Computed values

Within DFT (PBEsol), Hf3Zn2Ga [#164] is found to have an energy of formation of -0.26 eV/atom.
Within r2SCAN meta-GGA, Na4InI5 [#71] is found to have an energy of formation of -1.39 eV/atom.
BaZrP2O8 [P-3m1] was studied in DFT (PBEsol), where its energy of formation equals -2.94 eV/atom.
Sn3As2Se3S3 [#1] was studied in DFT-LDA, where its energy of formation equals -0.27 eV/atom.
Within TM, K2HfRuO6 [Fm-3m] (remark: doubtful) is found to have an energy of formation of -2.04 eV/atom.
Within r2SCAN meta-GGA, YTiS [P4/nmm] is found to have an energy of formation of -1.43 eV/atom.
Ta3Zr2CN4 [#156] was studied in DFT (PBEsol), where its energy of formation equals -1.16 eV/atom.
Within SCAN+rVV10, Mg2BiSbO6 [#148] is found to have an energy of formation of -2.08 eV/atom.
Ni2PtMn [P4/mmm] was studied in HSE06 hybrid DFT, where its energy of formation equals -0.48 eV/atom.
iron metagermanate (FeGeO3) [#51] was studied in r2SCAN meta-GGA (remark: doubtful: it includes the strain energy of another functional's geometry), where its energy of formation equals -1.54 eV/atom.
Cu5Sn [C2] was studied in PET-OMAD-S (machine-learned potential), where its energy of formation equals 0.01 eV/atom.
Within BEEF-vdW, LiIn2AsTe2 [#119] is found to have an energy of formation of -0.50 eV/atom.
ScCuSTe [C2/m] was studied in DFT (PBEsol), where its energy of formation equals -1.07 eV/atom.
Mn3HgS2Te2 [#156] was studied in r2SCAN meta-GGA (remark: not the ground state), where its energy of formation equals -0.62 eV/atom.
Rh3CuIn4 [#123] was studied in BLYP (remark: doubtful: it includes the strain energy of another functional's geometry), where its energy of formation equals -0.06 eV/atom.
Within DFT (PBEsol), AgCu2Bi [#59] is found to have an energy of formation of 0.17 eV/atom.
Pt2AuCu [#123] was studied in TPSS (remark: doubtful: it includes the strain energy of another functional's geometry), where its energy of formation equals -0.02 eV/atom.
SnPtGe [#216] was studied in SOGGA, where its energy of formation equals -0.41 eV/atom.
Within AM05, Sr2GeO4 [P21/m] is found to have an energy of formation of -2.48 eV/atom.
Ga3BN2P2 [#115] was studied in HSE06 hybrid DFT (remark: doubtful: it includes the strain energy of another functional's geometry), where its energy of formation equals -0.35 eV/atom.
Within HSE06 hybrid DFT, K3ClI2 [#164] is found to have an energy of formation of -1.79 eV/atom.
CsRb2KH4 [Cmmm] was studied in AM05, where its energy of formation equals -0.13 eV/atom.
MgLaAg2 [R-3m] was studied in MS-B86bl, where its energy of formation equals -0.32 eV/atom.
Within rMS-RPBEl, Mn3Pt [#221] (remark: doubtful) is found to have an energy of formation of -0.03 eV/atom.